formula & symmetry & method & DD-r²SCANH E$_{g}$(min. direct) − E$_{g}$(fundamental) [eV] \\
\hline
K4Te2(CO3) & P-3m1 & DD-r2SCANH with spin-orbit coupling & 0.00 \\
CuSiB$_{6}$ & Aea2, No. 41 & DD-r2SCANH with spin-orbit coupling & 0.49 \\
CsCuThSe$_{3}$ & Cmcm, No. 63 & DD-r2SCANH with spin-orbit coupling & 0.05 \\
Cs$_{2}$ZnSiS$_{4}$ & C2, No. 5 & DD-r2SCANH with spin-orbit coupling & 0.04 \\
NaSn$_{4}$(PO$_{4}$)$_{3}$ & R3c, No. 161 & DD-r2SCANH with spin-orbit coupling & 0.01 \\
alpha-LiAlO$_{2}$ & - & DD-r2SCANH & 0.10 \\
RbBaAlF$_{6}$ & P3m1, No. 156 & DD-r2SCANH with spin-orbit coupling & 0.00 \\
NaSnF3 & R3c & DD-r2SCANH with spin-orbit coupling & 0.01 \\
RaBaHf$_{2}$O$_{6}$ & P6$_{3}$/mmc, No. 194 & DD-r2SCANH with spin-orbit coupling & 0.00 \\
HfZr$_{2}$O$_{6}$ & C2/c, No. 15 & DD-r2SCANH with spin-orbit coupling & 0.08 \\
LaSeBr & R-3m & DD-r2SCANH with spin-orbit coupling & 0.00 \\
CsCuSe4 & P21 & DD-r2SCANH with spin-orbit coupling & 0.18 \\
LiAuF$_{4}$ & C2/c, No. 15 & DD-r2SCANH with spin-orbit coupling & 0.00 \\
NaGaBr$_{2}$Cl$_{2}$ & Cmcm, No. 63 & DD-r2SCANH with spin-orbit coupling & 0.08 \\
NaLi$_{3}$(SO$_{4}$)$_{2}$ & P2, No. 3 & DD-r2SCANH & 0.12 \\
Ca3SiH2 & Pnma & DD-r2SCANH & 0.00 \\